Task: estimate the DFT-r2SCAN result for TaRu2Al (space group Fm-3m) (on the lattice of TaCo2Al).
Answer: mean distance to the closest neighbouring atom 2.564 angstrom and avg. NN distance at the Ru site (8 neighbors) 2.564 angstrom